Computed values

Si(111), with one H on each top Si atom, etch step (*Si)GeBr3 + H2O(g) → *SiH + GeBr3(OH)(g) (H2O breaking the last Ge-Si back bond), 1.15 nm² cell | rev-vdW-DF2//r2SCAN+rVV10 (remark: r2SCAN+rVV10 missed its lab check on barriers) | ΔE‡ relative to the adsorbed reactants: 2.25 eV | energy of the transition state with respect to the infinitely separated reactants: 2.01 eV | reverse barrier from the adsorbed products: 1.70 eV | maximum energy increase from any state to any later state along the reaction path, counting desorption: 2.25 eV
(101) surface of α-cristobalite SiO₂ bearing 2.4 trimethylsiloxy and 2.4 OH groups per nm², etch step (*O)Si(CH3)3 + HCl(g) + H2O(g) → (*O)SiCl(CH3)2 + CH4(g) + H2O(g) (HCl replacing CH3, with H2O as the proton's relay), 1.63 nm² cell | ωB97M-V//r2SCAN+rVV10 with a CCSD(T) cluster correction (remark: r2SCAN+rVV10 missed its lab check on barriers; a higher saddle may lie on the way) | intrinsic barrier from the adsorbed state: 2.60 eV | E_TS − E_separated reactants: 1.49 eV | reverse barrier from the adsorbed products: 3.23 eV